Simulation summary

Pb2TiSnO6 (Fm-3m)
functional: r2SCAN+rVV10
electron band mass: 0.30 mₑ

Ru3Co (Imm2)
functional: DFT-HSE06
formation energy from the elements: 0.17 eV per atom

InGa2NSb2 (Cm)
functional: MS-PBEl
density of states within about 0.2 eV of the Fermi energy: 0.149 states/eV per atom

2H-gold
functional: DFT-r2SCAN
density of states within about 0.2 eV of the Fermi energy: 0.279 states/eV per atom
Fermi-surface average of v_F: 13.97 10⁵ m/s